| formula | space group | observed | method | remark | elastic tensor component C$_{11}$ [GPa] | elastic tensor component C$_{12}$ [GPa] | largest local spin magnetic moment μ$_{spin}$ [Bohr magnetons] | VRH Poisson's ratio | speed of sound (longitudinal, polycrystalline) [km s⁻¹] |
|---|---|---|---|---|---|---|---|---|---|
| Fe | No. 225 | Fe (Im-3m): longitudinal speed of sound = 6 km/s; Fe (α): Poisson's ratio = 0.29 (298 K, isotropic solid); Fe (γ (fcc), Fm-3m): ordered moment = 0.7 μB (for Fe, approximate, metastable γ-Fe at low temperature) | PBEsol | doubtful | 454.3 | 222.8 | 0.414 | 0.240 | 7.669 |